We ran r2SCAN on Ni<sub>3</sub>Fe (Pmmm) and found that its formation energy is -0.1 eV/atom. We ran r2SCAN+U on CaMn3O6 (P21/c) and found that its separation of the two highest valence bands in the VBM spin channel is 0.00 eV. We ran r2SCAN on Nb2FeCo3 (P63/mmc) and found that its EFG V<sub>zz</sub> (Co) is 3.45 ×10²¹ V/m², its EFG asymmetry (Co) is 0.51, its Co quadrupolar coupling constant C<sub>Q</sub> (absolute value) is 35.0 MHz and its highest Co NQR frequency is 7.31 MHz. We ran r2SCAN+rVV10 on C6H5N2Cl (P-1) and found that its stiffness coefficient c<sub>24</sub> is 0.7 GPa, its stiffness coefficient c<sub>25</sub> is -0.5 GPa, its stiffness coefficient c<sub>26</sub> is -0.7 GPa, its stiffness coefficient c<sub>34</sub> is 4.9 GPa, its stiffness coefficient c<sub>35</sub> is 3.1 GPa and its stiffness coefficient c<sub>36</sub> is 0.6 GPa. When RbCeAuSe3 (Cmcm) is calculated with r2SCAN+rVV10, the mean atoms-in-molecules (AIM) basin volume for Rb is 27.2 Å3, the mean atoms-in-molecules (AIM) basin volume for Ce is 19.1 Å3, the mean atoms-in-molecules (AIM) basin volume for Au is 24.1 Å3 and the mean atoms-in-molecules (AIM) basin volume for Se is 32.9 Å3. We ran r2SCAN on ZnGa9Al2 (P4/mmm) and found that its reflectance (λ = 450 nm) is 93 %, its reflectance (λ = 550 nm) is 92 %, its reflectance (λ = 633 nm) is 91 % and its reflectance (λ = 650 nm) is 91 %. When Au<sub>2</sub>AgMg<sub>2</sub> (C2/m) is calculated with r2SCAN, the bare plasma frequency ω<sub>pl</sub> is 7.58 eV, the v<sub>F</sub>,rms is 12.2 ×10⁵ m/s, the ρ<sub>0</sub> × λ is 10.8 ×10⁻¹⁶ Ω m², the smallest principal plasma frequency is 6.88 eV, the ω<sub>p</sub>,max is 8.12 eV and the product of bulk resistivity and mean free path (ρ<sub>0λ</sub>) along the optimal axis is 9.73 ×10⁻¹⁶ Ω m². When Ga<sub>2</sub>InMg<sub>4</sub> (R-3m) is calculated with r2SCAN, the maximum ρλ over the transport axes is 17.6 ×10⁻¹⁶ Ω m².